Calculated properties

According to HSE06 ΔSCF on r2SCAN+rVV10 geometries, an O atom (in a molecule with no bond to the surface; bonded to H and C; donating an H bond to O) of intact adsorbed hexafluoroacetylacetone (enol) on amorphous SiO2 with 4.1 Si-CH3 groups/nm² (coverage 0.69 per nm²) (remark: its lab check passed, but had no case like this; one small patch, and a learned potential made the glass; at best metastable, as a reacted form is lower) has an O 1s binding energy (referenced to the vacuum level of the adsorbate-free surface, calibrated to one measured line) of 539.10 eV and an O 1s core-level shift with respect to the substrate line of 1.83 eV.
According to PBEsol ΔSCF on r2SCAN+rVV10 geometries, an O atom (bonded to C and Si, and to Hf of the surface) of intact adsorbed SiMe3(OEt) on amorphous HfO2 with 6.7 OH per nm² (coverage 0.84 per nm²) (remark: its lab check passed, but had no case like this; one small patch, and a learned potential made the glass) has an O 1s binding energy (referenced to the vacuum level of the adsorbate-free surface, calibrated to one measured line) of 537.11 eV and an O 1s core-level shift with respect to the substrate line of 2.60 eV.
According to HSE06 ΔSCF on r2SCAN+rVV10 geometries, a surface O atom (bonded to 3 Al, and to Zn of the adsorbate; 0.2 Å below the adsorbate-free surface's top heavy atom) beside intact adsorbed ZnEt2 on clean α-Al2O3(0001) (coverage 0.73 per nm²) (remark: its lab check passed, but had no case like this; at best metastable, as a reacted form is lower) has an O 1s binding energy (referenced to the vacuum level of the adsorbate-free surface, calibrated to one measured line) of 535.84 eV and an O 1s core-level shift with respect to the substrate line of 0.60 eV.
According to PBEsol ΔSCF on r2SCAN+rVV10 geometries, an O atom (bonded to Mo, and to Mo of the surface) of intact adsorbed MoO2Cl2 on pristine Mo(110) (coverage 0.89 per nm²) (remark: its lab check passed, but had no case like this; partly dissociated, with a bond stretched by over 18%; at best metastable, as a reacted form is lower) has a BE(O 1s) relative to the Fermi edge with single-line experimental calibration of 530.12 eV.